First-principles data

AgP2VSe6 in C2, 2D form, layer count 1 by PBE+D3(BJ) -> average nearest-neighbor distance 2.312 Å, vertical distance between the top and bottom atoms 3.487 Å, a 6.283 Å, b-axis lattice constant 11.01 Å
WTa in Cmmm, (0 1 0) facet, slab thickness = 18.5 Å by PBE -> average nearest-neighbor distance 2.769 Å, height difference between the highest and lowest nuclei in the film 16.18 Å, minimum nearest-neighbour distance 2.704 Å
Ga3Al2As3Sb2 in I-4m2, (100) surface, 4.2 Å film by PBE -> average nearest-neighbor distance 2.484 Å, height difference between the highest and lowest nuclei in the film 3.213 Å, minimum nearest-neighbour distance 2.408 Å
Ga4InP5 in Imm2, (1 0 0) facet, slab thickness = 7.9 Å by PBE -> average nearest-neighbor distance 2.378 Å, height difference between the highest and lowest nuclei in the film 6.491 Å, minimum nearest-neighbour distance 2.343 Å
SnF2 in P41212, (001) surface, 6.4 Å film by PBE -> average nearest-neighbor distance 2.180 Å, height difference between the highest and lowest nuclei in the film 3.890 Å, minimum nearest-neighbour distance 2.123 Å
NiPtSi2 in Pmn2_1, (1 0 0) facet, slab thickness = 5.3 Å by PBE -> average nearest-neighbor distance 2.306 Å, height difference between the highest and lowest nuclei in the film 3.363 Å, minimum nearest-neighbour distance 2.248 Å
MgCdTe2 in R3m, (11-20) surface, 7.0 Å film by PBE -> average nearest-neighbor distance 2.784 Å, height difference between the highest and lowest nuclei in the film 5.049 Å, minimum nearest-neighbour distance 2.755 Å
MoW in Cmmm, (0 1 0) facet, slab thickness = 4.5 Å by PBE -> average nearest-neighbor distance 2.583 Å, height difference between the highest and lowest nuclei in the film 2.140 Å, minimum nearest-neighbour distance 2.517 Å
Ni3Co2Fe5 in P2/m, (1 1 0) facet, slab thickness = 8.5 Å by PBEsol -> average nearest-neighbor distance 2.388 Å, height difference between the highest and lowest nuclei in the film 7.897 Å, minimum nearest-neighbour distance 2.333 Å
ZnCdSe2 in P3m1, (11-20) facet, slab thickness = 6.2 Å by PBEsol -> average nearest-neighbor distance 2.451 Å, height difference between the highest and lowest nuclei in the film 4.630 Å, minimum nearest-neighbour distance 2.373 Å
TiWAl4 in Amm2, (010) surface, 9.6 Å film by PBE -> average nearest-neighbor distance 2.692 Å, height difference between the highest and lowest nuclei in the film 8.066 Å, minimum nearest-neighbour distance 2.562 Å
Al3BP4 in Cm, (010) surface, 5.6 Å film by PBE -> average nearest-neighbor distance 2.159 Å, height difference between the highest and lowest nuclei in the film 4.400 Å, minimum nearest-neighbour distance 1.927 Å
InSb, (100)-oriented slab, ca. 12 Å thick, outermost antimony exchanged for phosphorus by rVV10 -> average nearest-neighbor distance 2.883 Å, vertical distance between the top and bottom atoms 9.106 Å, distance from a substituent to the closest unsubstituted atom of the slab 2.768 Å
YVSi2 in Pmc21, (110) surface, 9.2 Å film by PBE -> average nearest-neighbor distance 2.521 Å, height difference between the highest and lowest nuclei in the film 8.245 Å, minimum nearest-neighbour distance 2.351 Å
VNb2HfC4 in R3m, (11-20) facet, slab thickness = 7.9 Å by PBE -> average nearest-neighbor distance 2.099 Å, height difference between the highest and lowest nuclei in the film 6.383 Å, minimum nearest-neighbour distance 1.932 Å
rutile TiO2 in P4_2/mnm, (0 0 1) facet, slab thickness = 8.8 Å by LDA -> average nearest-neighbor distance 1.790 Å, height difference between the highest and lowest nuclei in the film 7.478 Å, minimum nearest-neighbour distance 1.760 Å
BiSbSeTe2 in R3m, sheet, 3 layers by PBE+D3(BJ) -> average nearest-neighbor distance 3.014 Å, vertical distance between the top and bottom atoms 26.89 Å, average layer spacing d_avg 9.877 Å
LuLi2Cl5 in I4/m, (1 0 0) facet, slab thickness = 12.1 Å by LDA -> average nearest-neighbor distance 2.340 Å, height difference between the highest and lowest nuclei in the film 11.43 Å, minimum nearest-neighbour distance 2.160 Å
RuAl2 in I4/mmm, (100) surface, 4.7 Å film by PBE -> average nearest-neighbor distance 2.586 Å, height difference between the highest and lowest nuclei in the film 3.088 Å, minimum nearest-neighbour distance 2.510 Å
1T-SnSe2, 2D form, 2 ML by PBE+D3(BJ) -> average nearest-neighbor distance 2.731 Å, vertical distance between the top and bottom atoms 9.186 Å, average layer spacing d_avg 5.986 Å
GaSc2N3 in P-3m1, (10-10) facet, slab thickness = 8.1 Å by PBEsol -> average nearest-neighbor distance 2.018 Å, height difference between the highest and lowest nuclei in the film 7.044 Å, minimum nearest-neighbour distance 1.898 Å
Al3As2Sb in I-4m2, (1 0 0) facet, slab thickness = 8.3 Å by PBE -> average nearest-neighbor distance 2.502 Å, height difference between the highest and lowest nuclei in the film 6.884 Å, minimum nearest-neighbour distance 2.451 Å
Ti2OS2 in P-6m2, (11-20) facet, slab thickness = 8.4 Å by PBEsol -> average nearest-neighbor distance 2.156 Å, height difference between the highest and lowest nuclei in the film 7.049 Å, minimum nearest-neighbour distance 1.793 Å
WSSe in P-3m1, sheet, 3 layers by r2SCAN+D3(BJ) -> average nearest-neighbor distance 2.450 Å, vertical distance between the top and bottom atoms 16.01 Å, average layer spacing d_avg 6.391 Å
B2 CoTi in Pm-3m, (1 1 0) facet, slab thickness = 10.5 Å by PBE -> average nearest-neighbor distance 2.504 Å, height difference between the highest and lowest nuclei in the film 8.537 Å, minimum nearest-neighbour distance 2.379 Å
FeNiS4 in P2/m, (110) surface, 8.1 Å film by LDA (remark: doubtful) -> average nearest-neighbor distance 2.149 Å, height difference between the highest and lowest nuclei in the film 6.423 Å, minimum nearest-neighbour distance 2.084 Å
SnHf3Se2S6 in C2/m, 2D form, layer count 1 by r2SCAN+D3(BJ) -> average nearest-neighbor distance 2.568 Å, vertical distance between the top and bottom atoms 3.258 Å, a 7.396 Å, b-axis lattice constant 12.71 Å
GaLi2 in Cmcm, (0 1 0) facet, slab thickness = 4.7 Å by PBEsol -> average nearest-neighbor distance 2.647 Å, height difference between the highest and lowest nuclei in the film 3.725 Å, minimum nearest-neighbour distance 2.561 Å
HfGe2 in Cmcm, (0 0 1) facet, slab thickness = 3.8 Å by r2SCAN -> average nearest-neighbor distance 2.595 Å, height difference between the highest and lowest nuclei in the film 2.365 Å, minimum nearest-neighbour distance 2.490 Å
IrWO4 in Cmmm, (1 0 0) facet, slab thickness = 13.1 Å by PBEsol -> average nearest-neighbor distance 1.945 Å, height difference between the highest and lowest nuclei in the film 12.76 Å, minimum nearest-neighbour distance 1.827 Å
CuNi3 in Pm-3m, (111) surface, 10.1 Å film by PBEsol -> average nearest-neighbor distance 2.437 Å, height difference between the highest and lowest nuclei in the film 8.147 Å, minimum nearest-neighbour distance 2.424 Å
InLiO2 in I4_1/amd, (0 0 1) facet, slab thickness = 7.1 Å by PBE -> average nearest-neighbor distance 2.185 Å, height difference between the highest and lowest nuclei in the film 4.862 Å, minimum nearest-neighbour distance 2.182 Å